First-principles data

Within PBEsol+DMFT, VMnCoNi [Pmmm] is found to have a maximum long-time d-shell magnetic moment in the paramagnetic phase of 1.251 μB, a largest instantaneous d-electron local moment of 2.305 μB and a quasiparticle mass renormalisation of 2.233.

Within PBEsol+DMFT, RuGaO3 [R-3] is found to have a maximum long-time d-shell magnetic moment in the paramagnetic phase of 0.652 μB, a largest instantaneous d-electron local moment of 1.390 μB and a quasiparticle mass renormalisation of 2.042.

Fe1 Te5 [Cmmm] was studied in PBEsol+DMFT, where its maximum long-time d-shell magnetic moment in the paramagnetic phase equals 1.696 μB and its largest instantaneous d-electron local moment equals 2.164 μB.

Within PBEsol+DMFT, Al1 Fe1 Mn2 V2 [Cmcm] is found to have a maximum long-time d-shell magnetic moment in the paramagnetic phase of 0.895 μB, a largest instantaneous d-electron local moment of 2.104 μB and a quasiparticle mass renormalisation of 1.978.

Within PBEsol+DMFT, vanadium(III) nitride (VN) [I4/mmm] (on the lattice of MnN) is found to have a maximum long-time d-shell magnetic moment in the paramagnetic phase of 0.531 μB, a largest instantaneous d-electron local moment of 1.821 μB and a quasiparticle mass renormalisation of 1.708.

Within PBEsol+DMFT, NbAgSi2 [P4/nmm] is found to have a maximum long-time d-shell magnetic moment in the paramagnetic phase of 0.057 μB, a largest instantaneous d-electron local moment of 1.705 μB and a quasiparticle mass renormalisation of 1.064.

Co2 Fe2 Ni3 [Cmmm] was studied in PBEsol+DMFT, where its maximum long-time d-shell magnetic moment in the paramagnetic phase equals 2.267 μB and its largest instantaneous d-electron local moment equals 2.606 μB.

PVO4 [Cmcm] was studied in PBEsol+DMFT, where its maximum long-time d-shell magnetic moment in the paramagnetic phase equals 1.942 μB and its largest instantaneous d-electron local moment equals 2.121 μB.

Al1 Co3 Cu2 [C2/m] was studied in PBEsol+DMFT, where its maximum long-time d-shell magnetic moment in the paramagnetic phase equals 0.877 μB, its largest instantaneous d-electron local moment equals 1.610 μB and its quasiparticle mass renormalisation equals 2.278.

Fe1 Mg1 Pd1 Pt1 [Pmmm] was studied in PBEsol+DMFT, where its maximum long-time d-shell magnetic moment in the paramagnetic phase equals 2.843 μB and its largest instantaneous d-electron local moment equals 2.955 μB.

Fe5 Mn1 Pt6 [Cmmm] was studied in PBEsol+DMFT (remark: not the ground state), where its maximum long-time d-shell magnetic moment in the paramagnetic phase equals 3.720 μB and its largest instantaneous d-electron local moment equals 3.863 μB.

Ba1 O6 Rh1 Sc1 [P-31c] (-1% biaxial strain in the (0001) plane) was studied in PBEsol+DMFT, where its maximum long-time d-shell magnetic moment in the paramagnetic phase equals 0.617 μB and its largest instantaneous d-electron local moment equals 1.661 μB.